GeNbSe (P4/nmm, #129) by r2SCAN → shear modulus 32 GPa, modulus of elasticity 79 GPa
PdCr2O6 (Pnnm) by r2SCAN → shear modulus 88 GPa, modulus of elasticity 226 GPa
Cu2VO3(PO4) (P-1, #2) by r2SCAN+U+rVV10 → ΔHf -1.83 eV atom⁻¹
C36 MgNi2 by r2SCAN (remark: the magnetic order is undecided) → net magnetic moment μ 0.18 μ_B/atom
PbTiO3 (100) (Amm2, #38) by r2SCAN → valence band maximum below the vacuum level 5.69 eV [measured: PbTiO3 (P4mm): ionisation energy = 6.9 eV (valence band maximum relative to vacuum)]
ScHfN2 (R-3m, #166) by r2SCAN → ΔHf -2.11 eV atom⁻¹
CaBi2Se4 (R-3m, #166) by r2SCAN+rVV10 → net magnetic moment μ 0.00 μ_B/atom
Tl2Ti2O5 (C2/m) by r2SCAN, harmonic → r2SCAN frequency of the lowest optical mode at Γ (negative values denote imaginary frequencies) 34 cm⁻¹, r2SCAN frequency of the highest-lying Γ phonon before the LO-TO correction 808 cm⁻¹, lowest wavenumber of the cell-doubling phonons calculated with r2SCAN (negative if imaginary) 20 cm⁻¹, largest-magnitude imaginary frequency in the r2SCAN phonon spectrum (shown as negative, 0 if none) 0 cm⁻¹, highest frequency in the r²SCAN phonon dispersion 875 cm⁻¹, mean phonon wavenumber at the r²SCAN level 299 cm⁻¹